DFT results

Task: estimate the DFT-r2SCAN result for Np-237 Moessbauer spectrometry of monoclinic Li$_{3}$RhNp$_{2}$Se$_{6}$ in C2/m.
Answer: Np Mössbauer isomer shift with respect to NpAl$_{2}$ 19 mm/s

Q: What does r²SCAN+rVV10 give for the 237Np Mössbauer spectrum of Na4LaNp3Se8 in R-3m?
A: The Np Mössbauer isomer shift with respect to NpAl$_{2}$ is 23 mm/s.

Q: What does DFT-r2SCAN give for Np-237 Moessbauer spectrometry of trigonal NaCaNpCl$_{6}$ in P$\bar{3}$1c?
A: The Np Mössbauer isomer shift with respect to NpAl$_{2}$ is 30 mm/s.

Q: What does DFT-r2SCAN give for Np-237 Moessbauer spectrometry of tetragonal NpIr$_{2}$P$_{2}$ in P4/nmm?
A: The Np Mössbauer isomer shift with respect to NpAl$_{2}$ is 22 mm/s.

Task: estimate the DFT-r2SCAN result for Np-237 Moessbauer spectrometry of cubic Rb$_{2}$InNpO$_{6}$ in Fm$\bar{3}$m.
Answer: Np Mössbauer isomer shift with respect to NpAl$_{2}$ -79 mm/s and e²qQ for Np 0.00 mm/s

Task: estimate the r²SCAN+rVV10 result for Np-237 Moessbauer spectrometry of monoclinic Tl$_{3}$Cr$_{2}$NpSe$_{6}$ in C2/m.
Answer: Np Mössbauer isomer shift with respect to NpAl$_{2}$ 12 mm/s

Task: estimate the r²SCAN+rVV10 result for Np-237 Moessbauer spectrometry of monoclinic Rb$_{2}$SrNpTe$_{4}$ in P2/m.
Answer: Np Mössbauer isomer shift with respect to NpAl$_{2}$ 6 mm/s

Q: What does DFT-r2SCAN give for Np-237 Moessbauer spectrometry of monoclinic Np$_{2}$O$_{4}$F in C2/m?
A: The Np Mössbauer isomer shift with respect to NpAl$_{2}$ is -17 mm/s.

Task: estimate the DFT-r2SCAN result for Np-237 Moessbauer spectrometry of orthorhombic CsNpSbO$_{6}$ in Imma.
Answer: Np Mössbauer isomer shift with respect to NpAl$_{2}$ -61 mm/s

Task: estimate the DFT-r2SCAN result for Np-237 Moessbauer spectrometry of monoclinic Na$_{2}$TlNpS$_{4}$ in P2/m.
Answer: Np Mössbauer isomer shift with respect to NpAl$_{2}$ -11 mm/s

Task: estimate the r²SCAN+rVV10 result for Np-237 Moessbauer spectrometry of monoclinic Cs$_{3}$TlNp$_{2}$Se$_{6}$ in C2/m.
Answer: Np Mössbauer isomer shift with respect to NpAl$_{2}$ 1 mm/s

Q: What does DFT-r2SCAN give for Np-237 Moessbauer spectrometry of orthorhombic Np$_{2}$SnF$_{11}$ in Ibam?
A: The Np Mössbauer isomer shift with respect to NpAl$_{2}$ is 16 mm/s.